Calculated properties

RhBi₄(110) surface [P4/nbm], film thickness 6.6 Å by HSE12s (remark: doubtful: it includes the strain energy of another functional's geometry) => γ_surf 0.4 J/m²
ScAl5N6 [P31m], (10-10) surface, 14.3 Å film by DFT-PBEsol => γ_surf 2.3 J/m²
Y₃Ni₂Si₂(010) surface [Immm], film thickness 8.1 Å by DFT-HSE06 (remark: doubtful: it includes the strain energy of another functional's geometry) => γ_surf 1.5 J/m²
Ra₂AsI(112̄0) surface [R3̄m], film thickness 7.4 Å by DFT-PBEsol => γ_surf 0.5 J/m²
GdP₅(001) surface [P2₁/m], film thickness 15.5 Å by DFT-PBEsol (remark: doubtful: the cells may differ in a second way, such as a distortion that only some of them made, so their differences needn't come from the stated change) => γ_surf 1.1 J/m²
KLiCu₂Cl₄(001) surface [I222], film thickness 12.0 Å by DFT-PBEsol => γ_surf 0.1 J/m²
KInGe2O6 [C2/c], (001) surface, 5.4 Å film by HISS (remark: doubtful: it includes the strain energy of another functional's geometry) => γ_surf 1.1 J/m²
MgZn₂S₃(010) surface [Imm2], film thickness 17.4 Å by SevenNet-l3i5 (machine-learned potential) => γ_surf 0.4 J/m²